Compound & Symmetry & System & Theory & Remark & Result \\
\hline
Nb2Pt3 & Immm & (001) surface, 7.1 Å film & r2SCAN+SOC & doubtful: it includes the strain energy of another functional's geometry & specific surface energy 2.60 J/m2 \\
ZrSnSSe3 & Pmn21 & - & r2SCAN+D3(BJ) & doubtful: the gap is so narrow that the bands may be crossed or inverted & calculated lowest direct band-gap energy E_dir 0.545 eV \\
monoclinic La2BiSbO8 & C2 & - & r2SCAN meta-GGA & - & formation energy per atom -2.40 eV/atom \\
monoclinic Ni8Cu3 & C2/m & neutral nitrogen interstitial (N_i), 33-atom cell & r2SCAN meta-GGA & - & largest displacement magnitude among host-lattice atoms 0.128 Å \\
monoclinic Sc3Au2AlZn3 & Cm & - & optB86b-vdW & doubtful: it includes the strain energy of another functional's geometry & formation energy per atom -0.59 eV/atom \\
tetragonal WPd4 & I4/m & - & DFT-LDA & - & mean atomic volume 14.2 A^3/atom \\
Ti2In2N & C2/m & - & PBEsol+DMFT & - & largest persistent d-electron local moment in the paramagnet 0.109 Bohr magnetons; maximum equal-time d-shell moment 1.568 Bohr magnetons; QP mass enhancement 1.174 \\
tetragonal Ag2BiSbF8 & I4/mmm & - & HSE06 hybrid DFT & - & mean atomic volume 15.2 A^3/atom \\
monoclinic In2GaP3 & Cm & neutral phosphorus vacancy (V_P) (site 1 of 6), 36-atom cell & r2SCAN meta-GGA & - & mean radial displacement of the defect's first coordination shell (positive outward) -0.046 Å; largest displacement magnitude among host-lattice atoms 0.791 Å \\
(100) orthorhombic Ba2CuO3 surface & Immm & 3.8 Å film & r2SCAN+rVV10 & doubtful & near-Fermi-level density of states (DOS, window half-width ≈ 0.2 eV) 0.298 states/eV per atom \\
(010) monoclinic ordered Mg0.25Cd0.75S0.5Te0.5 surface & Cm & 10.9 Å film & HSE06 hybrid DFT & - & mean NN distance 2.556 Å; slab thickness between the outermost nuclei 9.552 Å; smallest interatomic separation 2.376 Å \\
(100) monoclinic La3IrPt2 surface & C2/m & 6.9 Å film & HSE06 hybrid DFT & doubtful & near-Fermi-level density of states (DOS, window half-width ≈ 0.2 eV) 0.401 states/eV per atom \\